Simulation summary

Within r²SCAN+D3(BJ), monoclinic BiSb3S4F4 in Pm, #6 is found to have a mean electron mass of 0.48 m_e.

Within PBEsol, monoclinic In2SiGeO7 in P21, #4 is found to have a mean electron mass of 0.29 m_e.

orthorhombic Ag2CdSnSe2Te2 in Fmm2, #42 was studied in PET-OMAD-S (machine-learned potential), where its volume equals 30.0 Å³/atom.

orthorhombic Sc9Hf2Zr in Immm, #71 was studied in HSE06, where its density of states within about 0.4 eV of the Fermi level equals 1.246 states/eV per atom.